Computed values

Compound	Space group	Case	lab value	Theory	Remark	Result
monoclinic ZrVS2Se2	No. 6	-	-	PBE+D3(BJ)	-	ΔEf -1.1 eV/atom
tetragonal Na2CdSnTe4	No. 121	(100)-oriented surface, d_slab = 12.3 Å	-	DFT-PBEsol	-	surface energy per unit area 0.2 J m⁻²
LaY2AlO6	Cmc21	-	-	DFT (r2SCAN)	-	average electron effective mass 0.57 mₑ
Pb4TeSe3	Pm-3m	-	-	rev-vdW-DF2	-	G_VRH 26.73 GPa; isotropic Young's modulus in the Voigt–Reuss–Hill (VRH) scheme 67.48 GPa; energy relative to the composition-weighted average of PbSe and PbTe in their Fm-3m forms 25.99 meV atom⁻¹; Voigt-Reuss-Hill Poisson ratio ν_VRH 0.263; longitudinal sound velocity vl (polycrystalline) 3.212 km s⁻¹; transverse sound velocity vt of the polycrystalline aggregate 1.823 km s⁻¹
tetragonal ordered Ga0.5Al0.5P	No. 115	neutral Ga-site vacancy, supercell of 32 atoms	-	MS2	-	cell spin magnetic moment 3 μ_B; largest atomic spin magnetic moment 0.227 μ_B
monoclinic SnCSi4	No. 8	-	-	DFT-PBEsol	-	ΔEf 0.4 eV/atom
GaSb	-	(110)-oriented surface, d_slab = 13.2 Å	ionisation energy 4.76 eV (single crystal, (110) face, photoelectric threshold)	rev-vdW-DF2	-	ionization potential (IP) 4.6 eV
β-Si3N4	No. 176	(0001)-oriented surface, d_slab = 7.3 Å	Si3N4 (phase not stated): mean surface energy 1.8 J/m² (clean powder surface)	PET-MAD-S 1.6+D3(BJ) (machine-learned potential)	-	surface energy per unit area 3.2 J m⁻²
hexagonal ordered Mg0.5Zn0.5O	No. 187	Cu dopant on a Mg site, 1/8 substitution	Mg0.5Zn0.5O (alloy): band gap 4.5 eV (film)	hybrid DFT (HSE06)	-	calculated largest Eg near the Fermi energy 3.002 eV; calculated energy separation between the highest filled and lowest empty states 3.002 eV; cell spin magnetic moment 1 μ_B; largest atomic spin magnetic moment 0.754 μ_B
L10 AuCu	P4/mmm	(110) surface, 12.1 Å film	-	DFT-PBEsol	doubtful	density of states N(E) averaged over approximately EF ± 0.2 eV 0.257 states/eV per atom
trigonal HgCd2S2Se	No. 156	(11-20)-oriented surface, d_slab = 6.4 Å	-	DFT-PBE	-	mean nearest-neighbour distance 2.544 Å; geometric slab thickness excluding atomic radii 4.854 Å; minimum interatomic distance 2.491 Å
trigonal Zn2NCl	No. 156	neutral Zn-site vacancy (3-fold site), +2% biaxial epitaxial strain on (0001) (ordered-phase indexing), 36-atom simulation cell, elemental phases as reference	-	SevenNet-0+D3(BJ) (machine-learned potential)	-	defect formation enthalpy ΔHf 4.2 eV
3R-MoSe2	-	isolated sheet, 2 ML	-	r2SCAN+rVV10	-	harmonic mean of the directional hole effective masses 1.418 mₑ
monoclinic In3GaAl2N6	No. 8	Mg dopant on an Al site (site 2 of 2), 1/6 substitution	-	DFT-PBEsol	-	a-axis length 12.32 Å; cell length b 3.322 Å; lattice parameter c 7.970 Å; average nearest-neighbor distance at the 4-coordinate dopant site 2.097 Å; per-atom volume change ΔV/V0 1.157 %
monoclinic Ti2MoWH2	No. 8	neutral interstitial B atom, supercell of 24 atoms	-	DFT-PBEsol	-	max. displacement of host atoms 1.346 Å
NbO	Pm-3m	-	-	DFT-PBEsol	-	density of states N(E) averaged over approximately EF ± 0.4 eV 0.394 states/eV per atom
monoclinic InBr3	No. 12	isolated sheet, layer number N = 1	-	PBE+D3(BJ)	-	CBM depth below vacuum 4.3 eV
PtPdSi2	Pmc21	(010) surface, 6.0 Å film	-	DFT-PBEsol	-	surface energy per unit area 2.2 J m⁻²
orthorhombic VFeB2	No. 38	(010)-oriented surface, d_slab = 7.5 Å	-	DFT-PBE	-	mean nearest-neighbour distance 1.946 Å; geometric slab thickness excluding atomic radii 5.903 Å; minimum interatomic distance 1.697 Å
rhombohedral LaYI6	No. 146	-	-	DFT (LDA)	-	cell volume per atom 41 Å³ per atom
trigonal Te	No. 152	neutral monovacancy, 27 atoms per supercell, pure elements as reference	Te (P3121): vacancy formation energy 0.8 eV (single crystal, approximate, from quenched-in acceptor concentration attributed to vacancies, quenching)	MACE-MPA-0 (machine-learned potential)	doubtful: it relaxed to a cell whose proportions differ from the given one's by over 8%	defect formation enthalpy ΔHf 0.2 eV
CdZnGeO4	Pmma	-	-	DFT-PBE	-	mass per unit volume 6.138 g cm⁻³; mean nearest-neighbour distance 1.976 Å; a-axis length 6.116 Å; cell length b 3.139 Å; lattice parameter c 8.862 Å; average nearest-neighbor distance around Ge (CN = 6) 1.990 Å
AlTe	-	sheet	-	DFT-PBEsol	-	CBM depth below vacuum 3.3 eV
Li3Bi	-	(0001) film, about 8 Å thick	-	PBEsol+D3(BJ)	-	ionization potential (IP) 3.1 eV
hexagonal TaSnS2	No. 194	-	-	DFT (r2SCAN)	doubtful	density of states N(E) averaged over approximately EF ± 0.4 eV 0.247 states/eV per atom
rhombohedral GeBi2Te4	No. 160	-	-	rVV10	-	single-crystal elastic constant C13 23.26 GPa; single-crystal elastic constant C33 42.56 GPa; single-crystal elastic constant C44 25.76 GPa; Voigt-Reuss-Hill Poisson ratio ν_VRH 0.254
monoclinic BaS2	No. 15	(010)-oriented surface, d_slab = 4.8 Å	-	HSE06@PBE	-	ionization potential (IP) 5.9 eV
monoclinic In3GaTe2Se2	No. 8	isolated sheet, layer number N = 1	-	r2SCAN+D4	doubtful	ionization potential (IP) 5.9 eV
Cu	Fm-3m	(111) surface, 12.3 Å film	-	DFT (r2SCAN)	-	density of states N(E) averaged over approximately EF ± 0.2 eV 0.294 states/eV per atom
monoclinic ordered Hf0.2Zr0.8N	No. 12	neutral Zr-site vacancy (site 1 of 2), supercell of 30 atoms	-	DFT-PBE	-	mean outward relaxation of the nearest neighbours around the defect 0.090 Å; max. displacement of host atoms 0.120 Å
monoclinic Al6Ga2Te3Se5	No. 6	-	-	PBE+D3(BJ)	-	cell volume per atom 27 Å³ per atom
Pt	Fm-3m	(001) surface, 7.9 Å film	Pt (Fm-3m): mean surface energy 2.28 J/m² (at the melting point)	MACE-MPA-0 (machine-learned potential)	-	surface energy per unit area 2.0 J m⁻²